Calculated properties

Compound  Case  Functional  Remark  Result
otherwise H-covered Si(001)-2×1  reaction SiH2Cl* + H* → SiH2* + HCl(g) (elimination from an adsorbed fragment; the group's Cl leaves with the other site's H, and its Si atom bonds to that site) at the two atoms of one dimer (Si-SiH2Cl and Si-H), 2.36 nm² cell  transition-state theory on HSE06-D3(BJ)//r²SCAN+rVV10  not checked against measurements  common logarithm of the rate constant in s⁻¹ for going from the path's initial state over the barrier at 400 °C -6.2; common logarithm of the rate constant in s⁻¹ for going from the path's initial state over the barrier at 600 °C -1.8; common logarithm of the rate constant in s⁻¹ for going from the path's initial state over the barrier at 800 °C 1.0; common logarithm of the rate constant in s⁻¹ for going from the path's initial state over the barrier at 1000 °C 2.9
SiO₂(101) surface (α-cristobalite) bearing 4.9 OH/nm² as single silanols  reaction O-Hf(C5H5)(NMe2)2* + iPrOH → O-Hf(C5H5)(NMe2)(OiPr)* + HNMe2 (co-reactant's ligand exchange; following O-H* + HfCp(NMe2)3 → O-Hf(C5H5)(NMe2)2* + HNMe2; the grafted Hf is bonded to one O of the surface), periodic surface cell, 1.63 nm²  transition-state theory on HSE06-D3(BJ)//r²SCAN+rVV10  r2SCAN+rVV10 missed its lab check on barriers; a higher saddle may lie on the way; a lower path may exist  log10(k/s⁻¹) from the adsorbed state at 100 °C 0.9; log10(k/s⁻¹) from the adsorbed state at 200 °C 3.5; log10(k/s⁻¹) from the adsorbed state at 300 °C 5.1; log10(k/s⁻¹) from the adsorbed state at 400 °C 6.3
otherwise clean Si(001)-2×1  reaction F* + H* → HF(g) (recombinative desorption) at the two atoms of one dimer (Si-F and Ge-H), 2.36 nm² cell  transition-state theory on rev-vdW-DF2//r²SCAN+rVV10  r2SCAN+rVV10 missed its lab check on barriers; the products lie above the transition state  log10 of the first-order rate constant for barrier crossing in 1/s at 400 °C -2.7; log10 of the first-order rate constant for barrier crossing in 1/s at 600 °C 1.0; log10 of the first-order rate constant for barrier crossing in 1/s at 800 °C 3.3; log10 of the first-order rate constant for barrier crossing in 1/s at 1000 °C 4.9